First-principles data

cubic dimagnesium carbide (Mg2C) (Fm-3m, #225), uniaxial strain ∥ [111]: +2% by SCAN+rVV10 => calculated smallest valence-to-conduction band gap at the same k-point 1.832 eV